Calculations on K4PdPtS4 (Cm, monoclinic) with DFT (PBEsol) (remark: doubtful) yield a CBM effective mass of 0.85 m0.